Calculated properties

compound	space group	system	functional	remark	result
tetragonal TaAs	I41md, No. 109	substrate-free layer, 2.93 nm thick, parallel to the (001) plane, 20 atomic planes, top and bottom surfaces differ, upper one terminated by Ta	PBEsol on rescaled r2SCAN geometries	this method missed its lab check on elements' work functions	average work function of the top and bottom surfaces 4.64 eV
gas-phase abstraction TaH3Cp2 + NH2 → TaH2Cp2 + NH3	-	-	PW6B95-D3(BJ)//ωB97X-D3(BJ)	the same calculation in ωB97M-V missed its lab check on activation energies; strong spin-orbit coupling is left out	activation enthalpy at 298 K relative to the separated reactants on the doublet surface -14.8 kJ/mol
the reaction CHCHCCH(O)CH2CH2CC* → CCHCCH(O)CH2CH2CC* + H* on Ir(100)	-	-	RPBE//rev-vdW-DF2	not checked against measurements	reaction energy relative to isolated adsorbed species, without coadsorbate interactions 0.32 eV
clean Cu(111) single-crystal surface	-	ordered monolayer of the carboxylic acid C8H8O2 (R-COOH → RCOO* + ½ H2, R = benzyl), packing density 5.21 molecules/nm², 2 per supercell	r2SCAN+rVV10 on rev-vdW-DF2 geometries	this kind of calculation missed its lab check; such changes were mostly too negative	ΔΦ -0.87 eV
the aqueous cleavage of the Si-F bond of Si(OH)3-F by OH⁻	-	no further explicit waters, etchant at 1 mol/L, associative path	r2SCAN-D4/SMD//B3LYP-D4	this method missed its lab check; with so few waters the separated reactants lie too high, so the etchant seems too reactive	Gibbs free energy of the reactant complex relative to the separated reactants at 25 °C -72.7 kJ/mol; G_rel of the Si–O bond-forming, H-transfer transition state TS1 (25 °C, zero at separated reactants) -16.6 kJ/mol; G_rel of the intermediate (adduct, 25 °C, separated reactants as reference) -75.4 kJ/mol; ΔG_TS2 relative to the free reactants (Si-F breaking, T = 25 °C) -52.2 kJ/mol; relative Gibbs energy of the post-reaction complex (25 °C, separated reactants as zero) -71.7 kJ/mol
aqueous-phase [Co(NO3)(OH)(H2O)4]+	-	octahedral, singlet, ligand bound by 1 O; ligand, in any protonation state: nitrate	B3LYP-D4/C-PCM with no outer waters	a closed shell was kept, though an open one is lower	Co–O bond distance to the ligand 1.921 Å; Co–OH bond length 1.838 Å; d_min(Co–OH2) 1.924 Å; length of the longest cobalt–water bond 1.973 Å
reaction Ru(acac)2(CO)2(g) + AlH(CH3)2(g) → RuAl(s) + 2 CHCCCH(g) + 6 CO(g) + 17/2 H2(g)	-	acac: acetylacetonate	r2SCAN+rVV10//rev-vdW-DF2	this method missed its lab check, putting depositions too far uphill	electronic contribution to the reaction energy 18.33 eV; free energy of reaction, ΔG_r, at 200 °C and a partial pressure of 1 bar for each gas 6.65 eV; free energy of reaction, ΔG_r, at 300 °C and a partial pressure of 1 bar for each gas 4.66 eV; free energy of reaction, ΔG_r, at 400 °C and a partial pressure of 1 bar for each gas 2.66 eV
the reaction Si2H6* → SiH3SiH2* + H* on Co/Si-terminated CoSi(100) precovered with 13.7 Si per nm²	-	1.17 nm² cell	rev-vdW-DF2	not checked against measurements	reaction energy relative to isolated adsorbed species, without coadsorbate interactions -1.06 eV
clean Nb(110) surface after uptake of 13.0 N atoms/nm²	-	0.92 nm^2 surface supercell	r2SCAN+rVV10	a rebuilt layer, which a real surface needn't reach; this method missed its lab check on level shifts	vacuum level relative to the Fermi level 4.17 eV; ΔWF vs. unmodified surface -0.52 eV
bare amorphous Al2O3 substrate	-	surface Al atom (bonded to 5 O; 2.4 Å below the adsorbate-free surface's top heavy atom) beside intact adsorbed AlCl3, areal coverage of 0.90 per square nanometer	PBEsol ΔSCF on r2SCAN+rVV10 geometries	its lab check passed, but had no case like this; one small patch, and a learned potential made the glass; partly dissociated, with a bond stretched by over 18%; its calibration, in a metal, may not carry over; a bond of the surface opens	Al 2p3/2 binding energy (referenced to the vacuum level of the adsorbate-free surface, calibrated to one measured line) 80.21 eV
α-In2Se3-structured GaInSe2Te monolayer ordered Se-Ga-Te-In-Se from its bottom face	-	reversed form (fourfold metal above) on the polar form's lattice, polar form being the one with its fourfold metal below	DFT (LDA)	not checked against measurements	ΔV (vacuum above minus vacuum below) 0.935 V
the gas-phase insertion Ta(CH3)3Cl2 + SiF2 → Ta(SiClF2)(CH3)3Cl	-	-	CCSD(T)//ωB97X-D3(BJ)	the same calculation in ωB97M-V missed its lab check on transition metals' reaction enthalpies	ΔH of reaction at 298 K -69.8 kJ/mol
gaseous SnF2I	-	name: difluoroiodotin	binary-encounter-Bethe (BEB) theory on G0W0 levels//ωB97X-D3(BJ)	not checked against measurements	electron-impact ionization rate constant (Maxwellian EEDF, T_e = 2 eV) 2.9e-16 m³/s; electron-impact ionization rate constant (Maxwellian EEDF, T_e = 3 eV) 2.4e-15 m³/s; electron-impact ionization rate constant (Maxwellian EEDF, T_e = 5 eV) 1.6e-14 m³/s; electron-impact ionization rate constant (Maxwellian EEDF, T_e = 10 eV) 7.8e-14 m³/s
Ge replacing a dangling-bond Al atom whose three back-bonds go to N, near the Si3N4/Al0.25Ga0.75N interface on the polar faces of Al0.25Ga0.75N	-	depth 0.7 Å in Al0.25Ga0.75N from interface 1 between metal-polar (0001) Al0.25Ga0.75N and Si3N4	hybrid DFT (HSE06)	one site in one model	M_tot (spin) for charge state -1 1 μB; nearest-neighbour distance of the Ge atom (Ge–N), q = -1 2.010 Å; IAO charge on the germanium atom (q = -1) 0.57 e; peak single-atom spin from Hirshfeld population analysis, on Ga, in the -1 charge state 0.34 μB
a-InGaZnO (In:Ga:Zn = 2:1:2)	-	O atom (of a hydroxyl; neighbours Zn at 1.94 Å (which has 4 O), In at 2.06 Å (5 O); H at 0.987 Å; 0.99 Å from the defect) at interstitial H (charge +1; as a hydroxyl; nearest metals Zn at 2.5 Å, In at 2.7 Å, Zn at 2.7 Å, In at 2.8 Å and In at 3.5 Å)	r2SCAN with half a core hole	such values missed their lab check; a learned potential made the glass; includes a lasting rearrangement of the glass	O K-edge XAS onset shift vs. the same atom in the defect-free structure 2.27 eV; shift in the center of gravity of the O K-edge absorption relative to the same atom without the defect 1.67 eV
single lead adatom on the hydrogen-terminated (111) surface of silicon (one hydrogen atom per top-layer atom)	-	-	transition-state theory on HSE06//r2SCAN+rVV10 with r2SCAN+rVV10's prefactor	the same calculation in r2SCAN+rVV10 missed its lab check on barriers; it has partly or wholly broken a bond of the surface; assumes that the spin changes freely along the path	k_hop per path along the easiest direction (T = 25 °C) 4.3 s⁻¹; k_hop per path along the easiest direction (T = 100 °C) 1100 s⁻¹; k_hop per path along the easiest direction (T = 250 °C) 620000 s⁻¹; k_hop per path along the easiest direction (T = 400 °C) 2.1e+07 s⁻¹
reaction NiCp(NO)* → Ni(cyclo[CCHCHCHCH])(NO)* + H* on Ni/Si-terminated NiSi(111) precovered with 2.6 Si per nm²	-	cell cross-section 1.16 nm^2	rev-vdW-DF2	-	breaking C-H bond distance at the TS 1.59 Å; absolute value of the transition-state imaginary frequency, frozen slab 961 1/cm; net Bader charge of the adsorbate at the transition state -2.39 e; zero-point vibrational energy correction to the forward reaction barrier -0.19 eV
uncovered (10-10) face of ZnO in the wurtzite structure	-	reaction Sn(NMe2)4 → Sn(NMe2)3* + NMe2* (dissociative adsorption), periodic surface cell, 1.34 nm²	HSE06-D3(BJ)//r2SCAN+rVV10	r2SCAN+rVV10 missed its lab check on barriers; a lower path may exist; charge probably enters the slab's conduction band, so it's sensitive to the k-mesh and method; crowded by its periodic images; the saddle may be that of another motion	reverse barrier height E_b,rev 1.06 eV
sinoite (Si2N2O)	-	silicon-site cobalt, charge +1, spin 3, about C1 symmetry, nucleus: Co with 1 O at 1.74 Å and 3 N at 1.80 to 1.91 Å, part of the defect and with the most spin	r2SCAN on HSE06 geometries	-	Voronoi spin population of the atom 3.045 electrons
SnSSe on GaSe with the S plane at the interface (S-Sn-Se upward), AbbA BaC stacking	-	registry given bottom first, anions in caps, strained to a shared lattice constant a	rev-vdW-DF2	not checked against measurements	valence band maximum with respect to the top-surface vacuum level -5.739 eV; conduction band edge with respect to the vacuum level above the slab -5.378 eV
single palladium atom on the (211) face of molybdenum	-	-	r2SCAN+rVV10	the slab's magnetism may be an artefact	distance to the closest Mo atom at the energetically most favorable site 2.59 Å; adatom height at the lowest-energy site, relative to the outermost atom of the clean surface 1.26 Å; Bader charge at the most stable site -0.65 e; adatom local spin magnetic moment, magnitude, by Hirshfeld analysis at the energetically most favorable site 0.00 μB
a-InGaZnO (In:Ga:Zn = 1:2:1)	-	H atom (of a hydroxyl; nearest O at 0.968 and 2.55 Å; its O has In at 2.26 Å (which has 6 O), Zn at 2.34 Å (5 O), Zn at 2.42 Å (5 O), In at 2.64 Å (6 O)) at interstitial H (charge -1; as a hydroxyl; nearest metals In at 2.5 Å, Zn at 2.6 Å, In at 2.7 Å, In at 2.7 Å and Zn at 2.8 Å)	LAK on r2SCAN geometries	such values missed their lab check, which had only other elements; a learned potential made the glass; it may ionize in a larger cell; metals trap two of the electrons, and in HSE06 such forms are almost never as stable as charge +1; includes a lasting rearrangement of the glass	C_Q (e²qQ/h) of ²H 0.295 MHz; EFG tensor asymmetry 0.04
hydroxylated m-HfO2(-111) with 2.3 terminal and 2.3 bridging OH groups per nm²	-	gain peak (mostly the symmetric stretch of H bonded to Hf and Si) in the infrared difference spectrum (after less before, reacting groups only, field normal to the surface, 20 cm-1 line width) of the step O-H* + SiH3(NSi2H6) → O-SiH3* + disilazane, supercell cross-section 1.3 nm²	r2SCAN+rVV10	such values missed their lab check in r2SCAN+rVV10; the product may have lower forms	harmonic frequency 1324 1/cm
hydrogenated amorphous silicon carbide (SiC:H) with 42% H (modelled as Si40C44H60)	-	reaction Si-Si + H2S → Si-SH + H-Si of one molecule with one Si-Si bond, at one 2.47 Å bond picked as typical, with the attacked Si bonded to 3 C and 1 Si, and the leaving Si to 3 C and 1 Si at angles of 101°, 110° and 119° to the bond	PBE0-D3(BJ) on r2SCAN+rVV10 geometries	the glass is a bond-switching model	calculated supercell bandgap at the Γ point prior to insertion of the molecule 4.67 eV; calculated reactant-state energy gap of the cell at the Gamma point (molecule alongside) 4.54 eV; calculated E_LUMO − E_HOMO at Γ for the TS cell 3.98 eV; calculated E_g (supercell, Γ, product state) 4.77 eV